We ran SevenNet-0 (machine-learned potential) on GaHg2CuSe4 (I-4) (sheared by +2.25% between the [110] and [001] axes) and found that its strain energy E_s is 0.803 meV per atom and its σ_shear is 0.436 GPa. We ran r2SCAN on TlSbTeO6 (P312) (under biaxial strain of +2% in the (0001) plane, other dimensions fixed) and found that its strain energy E_s is 10.87 meV per atom and its average in-plane stress (tensile positive) is 5.025 GPa.